Computed values

According to optB88-vdW//rev-vdW-DF2, cyclo[CCHCHCHCH] adsorbed on Ni/Si-terminated NiSi(010) (axes b < a < c) (remark: the same calculation in rev-vdW-DF2 missed its lab check) has an E_form using CH4 gas and H2 gas as references of 4.95 eV. At the r²SCAN on HSE06 geometries level, a substitutional Ge dopant complexed with interstitial N (Ge_Si–N_i) in diamond cubic Si (charge 0, spin 1/2, about Cs symmetry, nucleus: Si with 1 N at 1.73 Å and 3 Si at 2.29 to 2.66 Å, with the most spin) (remark: the isotropic part lacks core polarization) shows an A_iso(²⁹Si) of -196 MHz and an anisotropic HF interaction constant b for ²⁹Si (defined by A∥ = a + 2b) of -48.4 MHz. At the PBEsol ΔSCF on r²SCAN geometries level, an As atom occupying a Si lattice site complexed with a Mg atom occupying a Si lattice site (As_Si–Mg_Si) in alpha-quartz SiO2 (No. 154) (charge -1, atom: As with 4 O at 1.62 to 1.71 Å, part of the defect) (remark: such values missed their lab check) shows an As 3d binding energy minus that of arsenic substituting for silicon in charge state +1 of -2.36 eV. According to rev-vdW-DF2, CH3CH2C(O)CHCHCHCH* → CH3CHC(O)CHCHCHCH* + H* on Ir(111) (remark: not checked against measurements) has a reaction energy for separately adsorbed reactants and products of -0.43 eV. According to r²SCAN with semicore states, an In atom (bonded to 5 O at 2.05 to 2.22 Å) in InGaZnO4 (amorphous, low density, 4.75 g/cm³) (defect-free, melt-quenched sample 4) (remark: such values missed their lab check, which had only other elements; a learned potential made the glass; the sign means little, as η is near 1) has a ¹¹⁵In quadrupolar coupling constant C_Q of 113 MHz. According to ωB97M(2)//PBE0-D3(BJ), the gas-phase reaction CH3NH2 → CH2NH + H2 (remark: the same calculation in ωB97M-V missed its lab check on main-group barriers) has an activation enthalpy ΔH‡ at 298 K, one step of 438.5 kJ mol⁻¹. At the a mean-field microkinetic model on r²SCAN+rVV10//rev-vdW-DF2 (worse than guessing on published processes) level, thermal ALD of TaSi2 on Si-terminated TaSi2(10-12) using TaCl5 and then SiH2Cl2 (doses: 10 Pa for 2 s then 100 Pa for 10 s, with 5 s purges) (remark: this model missed its lab check; some by-products' volatility is assumed; saturation is unsure, as dense layers rebuild the surface; no growth of TaSi2; that may be false, as this functional puts deposition too far uphill) shows a net Si atom uptake per ALD cycle at 400 °C of 0.074 atoms/nm² and a net Ta atom uptake per ALD cycle at 400 °C of 0.037 atoms/nm². At the r²SCAN level, an O atom (neighbours Ga at 1.86 Å (which has 3 O), Ga at 1.88 Å (4 O), Ga at 1.90 Å (5 O); 2.98 Å from the defect) at an O vacancy (charge +1; the missing O was bonded to 4 Ga; nearest metals Ga at 1.8 Å, Ga at 2.2 Å, Ga at 2.2 Å, Ga at 2.3 Å and Ga at 3.4 Å) in amorphous Ga2O3 (remark: not checked against measurements; a learned potential made the glass; this form is never the stable one in HSE06) shows an A_iso(¹⁷O) of -39.3 MHz, a principal value of A(¹⁷O) with the smallest magnitude of -27.9 MHz, an intermediate-magnitude ¹⁷O A-tensor principal component of -28.1 MHz and a largest-magnitude ¹⁷O A-tensor principal component of -62.0 MHz. According to RPBE, P at the Σ13 (510)[001] symmetric tilt grain boundary in bcc Mo (1.32 solute atoms per nm²) (remark: the same calculation in r2SCAN missed its lab check) has an E_seg at the most stable site (reference: most stable site in bulk Mo, negative = bound) of -2.30 eV. At the transition-state theory on optB88-vdW//r²SCAN+rVV10 level, (dimethylamino)trimethylsilane adsorbed on H-terminated Si0.5Ge0.5(100)-(2×1) (one H per dimer atom) (1.22 nm² supercell, gas pressure 10 Pa) (remark: not checked against measurements; one random arrangement of the alloy) shows a log₁₀ of the equilibrium fractional surface coverage of the undissociated molecule at 250 °C, reactions excluded of -7.6. At the r²SCAN with HSE06 band edges level, interstitial Na (Na_i) in rutile SnO2 (remark: a lower state may be missing) shows a highest stable charge state of 1 e and a lower end of the stable charge-state range of 0.00 e. According to r²SCAN+rVV10//rev-vdW-DF2, the reaction AlI* → Al* + I* on Al-terminated Al3Ta(110) (remark: the same calculation in rev-vdW-DF2 missed its lab check; the surface itself rearranges; the saddle has no imaginary mode on a rigid slab) has an energy barrier for the surface reaction from the adsorbed initial state of 0.08 eV. At the HSE06 (partly with r²SCAN force constants) + T-matrix and Boltzmann transport level, a Sb atom occupying a Mg lattice site (Sb_Mg) in cubic MgO (No. 225) (q = +3, n_def = 1 × 10²⁰ cm⁻³, no scattering by free carriers) (remark: the same calculation in r2SCAN missed its lab check on dopants that give free carriers; the defect's scattering is probably a little low) shows an average phonon-defect scattering rate at 2 THz of 2.5 ns⁻¹, an average phonon-defect scattering rate at 3 THz of 18 ns⁻¹, an average phonon-defect scattering rate at 4 THz of 140 ns⁻¹, an average phonon-defect scattering rate at 6 THz of 180 ns⁻¹, an average phonon-defect scattering rate at 8 THz of 160 ns⁻¹ and an average phonon-defect scattering rate at 12 THz of 230 ns⁻¹. At the TASK on r²SCAN+rVV10 geometries level, the Ru/o-Hf0.5Zr0.5O2/Ru stack in short circuit ((111)-oriented Pca2_1 film, (0001)-oriented metal) (6 cation planes thick, ordered alloy, hcp Ru strained to fit the film, abrupt single-domain model, polarization counted from cubic fluorite, with 1/2 O removed and 1/2 F added for each outermost cation at its top interface, polarized away from the top interface) (remark: the same calculation in HSE06 missed its lab check) shows an EC − EF at the interface that the polarisation points away from of 1.94 eV, a conduction-band offset from the electrode Fermi level (P toward the interface) of 2.43 eV, a hole injection barrier at the electrode from which the polarization points away of 3.37 eV and a Φp (P pointing toward the interface) of 2.88 eV. At the r²SCAN+rVV10 level, C2H2 on the hydroxylated (-111) facet of monoclinic-phase ZrO2 bearing 4.5 bridging OH nm⁻² (molecular adsorbate, areal density 0.75 nm⁻²) (remark: a bond of the surface opens) shows an E_def(surface) of 2.06 eV, a ΔE_def of the adsorbate of 2.65 eV, an interaction energy (E_int) of the distorted fragments, adsorbate and surface of -5.36 eV, an Ec^nl contribution to E_ads of -0.19 eV, a ΔZPE of adsorption of 0.14 eV and a highest harmonic vibrational frequency of the adsorbate of 3128 cm-1. According to PBE0-D3(BJ)/SMD//B3LYP-D4, the aqueous cleavage of the Hf-N bond of Hf(OH)3-NHHf(OH)3 (a cluster model of the oxidised surface of a nitride of Hf) by HF (3 further explicit waters, etchant at 1 mol/L, a path on which the metal first binds the new group) (remark: this method missed its lab check; the change with temperature is unreliable; rough, as its top isn't a saddle; the metal has fewer neighbors than in many solids, so may react far more easily than its film; the metal may hold too few waters; ωB97M-V's barriers on metals are below measured ones; forms with a further bridge, which can be much lower, were left out) has a per-bond log10 TST rate (rate in s⁻¹) for 1 M etchant at T = 80 °C of 6.8. At the ωB97M-V//r²SCAN+rVV10 level, the reaction [CH3S]* + HfCp(NMe2)3 → NMe2* + [CH3S]Hf(C5H5)(NMe2)2 (HfCp(NMe2)3 = (cyclopentadienyl)tris(dimethylamido)hafnium) at a full inhibitor layer of methanethiol (bound by MeSH + OH* → CH3S* + H2O; 3.3 per nm²), less one molecule per cell, on OH-terminated amorphous HfO2 (6.7 OH nm⁻²) (surface cell area 1.19 nm²) (remark: not checked against measurements; one patch of a glass that a learned potential made) shows an apparent barrier (transition state vs. separated reactants) of -0.25 eV, an activation energy Ea referenced to the adsorbed state of 1.15 eV, a ΔEr for forming the adsorbed products from the non-interacting reactants of -1.01 eV and a ΔE_rxn (separated reactants → separated products) of 0.19 eV. According to PBE0-D3(BJ)//ωB97X-D3(BJ), dissociative electron ionisation of an isolated CClBrI molecule into CBrI⁺, atomic chlorine and 2 outgoing electrons (remark: not checked against measurements) has a thermochemical threshold at 0 K of 11.53 eV. At the TASK level, a Ge vacancy near the interface of pseudomorphic Si0.75Ge0.25 on Si(001) (4.9 Å into the Si0.75Ge0.25 from interface 1, at a site bonded to 1 Ge + 3 Si) (remark: one site in one model; shallow levels aren't counted) shows an equilibrium charge state with EF = E_VBM of Si0.75Ge0.25 of 0.00 e and a favored charge state under n-type-limit conditions, EF = EC of Si0.75Ge0.25 of -2 e. At the RPBE//rev-vdW-DF2 level, Mo(HN(CH3)2)(NH2)* → Mo(NH2)* + HN(CH3)2* on the Mo/N-terminated β-Mo2N(001) surface (remark: this method puts whole depositions too far uphill) shows a reaction energy for separately adsorbed reactants and products of 0.40 eV. At the HSE06 level, an O vacancy with extra NH, near the a-SiO2/a-InGaZnO4 interface (1.2 angstroms inside the InGaZnO4 (amorphous) from interface 2) (remark: one site in one model; the passivant doesn't stay bonded at the defect) shows a net spin polarization N↑ − N↓ in charge state +2 of 0.00 μ_B. According to HSE06, H_i in a-In-Zn-O (In:Zn = 2:1) (realization no. 5 of the 168-atom cell, electron chemical potential at the CBM, atomic reference ½H2) (remark: a learned potential made the glass; not checked against measurements; the trap may ionise in a larger cell; includes a lasting rearrangement of the glass) has a lowest formation energy over all sites for a hydroxyl next to two trapped electrons at charge -1 of 0.44 eV. At the binary-encounter-Bethe (BEB) theory on Hartree-Fock orbitals with an ωB97M-V threshold level, gaseous Sn(SiH3)4 (name: tetrakis(silyl)tin) (remark: not checked against measurements) shows a total ionisation cross section σ_ion for 70 eV electrons of 22.0 Å², a total ionisation cross section σ_ion for 100 eV electrons of 20.2 Å², a total ionisation cross section σ_ion for 200 eV electrons of 14.6 Å², a total ionisation cross section σ_ion for 500 eV electrons of 7.97 Å² and a total ionisation cross section σ_ion for 1000 eV electrons of 4.69 Å². According to B2GP-PLYP-D3(BJ)//ωB97X-D3(BJ), MoO2Cl2 → MoO2Cl + Cl (gas phase) (remark: not checked against measurements) has an energy required to break the bond at T = 0 K of 4.36 eV. According to transition-state theory with Eckart tunneling on PW6B95-D3(BJ)//ωB97X-D3(BJ), the gas-phase abstraction Rh(EtCp)(chd) + H → Rh(cyclo[C(CHCH3)CHCHCHCH])(chd) + H2 (chd: 1,3-cyclohexadiene) (remark: not checked against measurements) has a log10 k at 100 °C (high-pressure limit, k in cm³ molecule⁻¹ s⁻¹) of -11.5, a log10 k at 200 °C (high-pressure limit, k in cm³ molecule⁻¹ s⁻¹) of -11.3, a log10 k at 300 °C (high-pressure limit, k in cm³ molecule⁻¹ s⁻¹) of -11.1 and a log10 k at 400 °C (high-pressure limit, k in cm³ molecule⁻¹ s⁻¹) of -10.9. At the r²SCAN level, interstitial H near the HfO2/Si(001) interface (depth 3.7 Å in Si at interface 1 (top (001) Si face against HfO2), bonded to 2 Si in charge state +1 and to 1 Si in charge state -1) (remark: one site in one model; its depth differs with its charge; the same calculation in HSE06 missed its lab check) shows a U_eff (q = 0) of 0.15 eV. At the r²SCAN level, a Li atom occupying a Zn lattice site complexed with a N atom occupying an O lattice site (Li_Zn–N_O) in wurtzite ZnO (No. 186) (charge -1, C3v symmetry, local vibrational mode: the highest of 4, 2-fold degenerate) (remark: its lab check passed, but had no case like this) shows a wave number within the harmonic approximation of 625 cm-1 and a harmonic wavenumber after ¹⁴N → ¹⁵N isotopic substitution at the defect N atom of 608 cm-1. At the LAK on r²SCAN geometries level, an O atom (bonded to 2 Ga and 1 Zn at 1.80 to 1.98 Å) in amorphous In-Ga-Zn oxide (In:Ga:Zn = 4:2:3) (defect-free, quenched sample 3) (remark: such values missed their lab check; a learned potential made the glass) shows a C_Q(¹⁷O) of 5.02 MHz. At the r²SCAN level, Pca21-phase ZrO2 doped with 6.25% Y and 3.12% Ge (cation-site basis) and containing 1.56% compensating O vacancies (O-site basis) (stress-free, one Zr29Y2GeO63 SQS, monodomain, 1 = long axis, 3 = polarization direction with fluorite as the nonpolar reference) (remark: not checked against measurements; functionals disagree widely) shows a piezoelectric coefficient d33 of -0.7 pm/V and an effective piezoelectric coefficient d33,f of a clamped film along c of -2.29 pm/V. According to HISS + transition-state theory with a kT/h prefactor, a Si dangling bond (backed by three Si) near the interface of Al2O3 on Si(001) (0.9 Å into the Si from interface 1, the upper (001) face of Si against Al2O3, total charge 0, reaction: Si-H + H2O → Si-OH + H2) (remark: one path at one site in one model; a route with other bond changes is lower; an end point may not be fully relaxed; more than one step, with one saddle converged; not checked against measurements) has a log10 of the zero-point-energy-corrected forward reaction frequency in Hz (s⁻¹) at 125 °C of 5.3 and a log10 of the zero-point-energy-corrected forward reaction frequency in Hz (s⁻¹) at 400 °C of 8.7. According to transition-state theory on r²SCAN+rVV10, the reaction [C4H10O3P]H* + HfCp(NMe2)3 → [C4H10O3P]Hf(C5H5)(NMe2)2* + HNMe2 (HfCp(NMe2)3 = (cyclopentadienyl)tris(dimethylamido)hafnium) at a full inhibitor layer of butylphosphonic acid (bound by BuPO3H2 → PC4H10O3* + ½ H2; 5.4 per nm²) on clean (110) facet of W (1.48 nm² supercell, gas pressure 10 Pa) (remark: not checked against measurements; from a constrained structure, not a true saddle; the final products' energy is unknown; with estimated vibrations) has a log10 of net reaction events per site per second at 150 °C, disregarding competing reactions of -71.3, a log10 of net reaction events per site per second at 250 °C, disregarding competing reactions of -59.0 and a log10 of net reaction events per site per second at 350 °C, disregarding competing reactions of -50.7. At the optB88-vdW//rev-vdW-DF2 level, the reaction CH3CCHCCH3* → CH3CCHCCH2* + H* on Al/Ir-terminated IrAl(110) (remark: not checked against measurements) shows a reaction energy for separately adsorbed reactants and products of 0.42 eV.